{"formula": "GeSc2STe3", "sg": "#160", "case": "-1% biaxial strain in the (0001) plane", "xc": "r2SCAN+rVV10", "lowest Γ-point phonon frequency excluding acoustic modes (imaginary reported as negative) [cm-1]": 35.67}
{"formula": "La2PtPb3", "sg": "Imm2", "xc": "DFT-r2SCAN", "lowest Γ-point phonon frequency excluding acoustic modes (imaginary reported as negative) [cm-1]": -33.79}
{"formula": "CuAlTe2 (copper aluminum ditelluride)", "sg": "#6", "case": "at 0.5 GPa", "xc": "PET-OMAD-S+D3(BJ) (machine-learned potential)", "remark": "doubtful", "lowest Γ-point phonon frequency excluding acoustic modes (imaginary reported as negative) [cm-1]": 35.77}
{"formula": "LiLuPtSn", "sg": "#216", "xc": "SG4", "lowest Γ-point phonon frequency excluding acoustic modes (imaginary reported as negative) [cm-1]": 126.8, "average high-frequency dielectric constant": 18.84, "zero-frequency electronic refractive index (directional average)": 4.341, "optical anisotropy Δn (ne − no)": 0.000}